Computed values

At the r2SCAN+SOC level, the neutral point defect Vac_Te (site 1 of 2) in Sc₆GeAs₂Te₃ (P-1) (36-atom supercell, elemental reference states) (remark: doubtful: it includes the strain energy of another functional's geometry) shows a ΔEf of 3.8 eV.